Calculated properties

- triclinic C7H9NO2S (P1, No. 1), at 2 GPa: HSE06+D3 longest N bond length in the first coordination shell 1.019 Å, volume change -10.68 %
- monoclinic ZrSc4Se (C2/c, No. 15): r²SCAN D_calc 3.990 g/cm^3, mean nearest-neighbour distance 2.718 Å, unit cell dimension a 15.86 Å, b-axis lattice constant 5.972 Å, cell length c 6.367 Å, conventional unit-cell parameter β 104.9 °
- triclinic C4H10N4O2 (P-1, No. 2), at 2 GPa: LDA (remark: doubtful: the cell may not be fully relaxed) calculated band-gap energy 4.67 eV
- orthorhombic PdEr2BaO5 (Immm, No. 71): BEEF-vdW (remark: doubtful: the cell isn't fully relaxed) electronic DOS in a window of about ±0.2 eV centered on the Fermi energy 0.920 states/eV per atom, spin polarization around the Fermi energy -88.28 %, maximum spin magnetic moment on a single atom 2.690 μB
- tetragonal Co2Ru3 (I4/mmm, No. 139), +2.4% uniaxial strain along [001], other dimensions held: LDA electronic DOS in a window of about ±0.2 eV centered on the Fermi energy 1.298 states/eV per atom, spin polarization around the Fermi energy -8.15 %, maximum spin magnetic moment on a single atom 1.038 μB, MAE per atom (> 0 for easy axis) -0.010 meV/atom, magnetocrystalline anisotropy constant K (K > 0 for an easy axis) -0.130 MJ/m³, orbital magnetic moment of the most magnetic element 0.047 μB
- monoclinic Ga2InS3 (C2/m, No. 12): r2SCAN+D3(BJ) direction-averaged hole mass mh (harmonic mean) 1.312 m_e
- cubic CoLiC4O4 (P-43m, No. 215), at 4 GPa: PET-OMat-S (machine-learned potential) volume per atom 16.0 Å³/atom
- tetragonal Pt4Cr3 (I4/mmm, No. 139): r²SCAN volume per atom 13.7 Å³/atom